Simulation summary

Q: What does MS1 give for Sn_Fe in FeCu4S4 (No. 121) (1 out of 4) (remark: doubtful: it includes the strain energy of another functional's geometry)?
A: The substitution energy is 1.84 eV.

Q: What does optPBE-vdW give for Zn_Ga in Mg2RuGa3 (No. 166) (1 out of 12) (remark: doubtful: it includes the strain energy of another functional's geometry)?
A: The substitution energy is -0.09 eV.

Task: estimate the MACE-MPA-0 (machine-learned potential) result for Mo_In in indium monoantimonide-I (1 out of 16).
Answer: substitution energy 2.58 eV

Q: What does rVV10 give for As_Se (site 5 of 8) in ordered Ga0.75Al0.25Se (No. 156) (1 out of 24)?
A: The substitution energy is 1.29 eV.

Task: estimate the HSE result for Ga_Mn in CsLiMnTe2 (No. 119) (1 out of 5) (remark: not the ground state).
Answer: substitution energy 1.39 eV

Task: estimate the rev-vdW-DF2 result for Au_Co in VCo3 (No. 221) (1 out of 24) (remark: doubtful: it includes the strain energy of another functional's geometry).
Answer: substitution energy 1.08 eV

Task: estimate the r²SCAN result for C substituting for N in Co3CuN (Pm-3m) (1 in 8).
Answer: substitution energy 0.67 eV

Task: estimate the rVV10 result for P_S (next to 3 Mo) in TaMoSSe3 (No. 156) (1 out of 6).
Answer: substitution energy 1.55 eV

Task: estimate the r²SCAN result for O_N (site 2 of 5) in Ga2Al4N5As (No. 8) (1 out of 10).
Answer: substitution energy -2.37 eV

Task: estimate the r2SCAN+rVV10 result for Al substituting for Ga in Ga2Te5 (I4/m) (1 in 16).
Answer: substitution energy -0.34 eV

Q: What does PET-OMat-S (machine-learned potential) give for Na_Nb (site 2 of 2) in monoclinic niobium(IV) telluride (No. 12) (1 out of 9)?
A: The substitution energy is 1.74 eV.

Q: What does r2SCAN+rVV10 give for Re substituting for Hg in cinnabar-type HgSe (P3221) (1 in 12)?
A: The substitution energy is 2.46 eV.